With MACE-MPA-0 (machine-learned potential), we obtain for a substitutional phosphorus impurity at the nitrogen site (P_N) in hexagonal K3N (space group P63/mcm) (1 in 6) an energy of substitution of -1.65 eV.